DFT results

compound	space group	theory	permittivity at 633 nm (ε1)
BaPt3Si	#99	r²SCAN	-0.51
LaRu2Ga2C	P4/mmm	r²SCAN	0.24
HoNi2Ge2	I4/mmm	r²SCAN	-0.51
MnFe4B2P	#140	r²SCAN	-0.54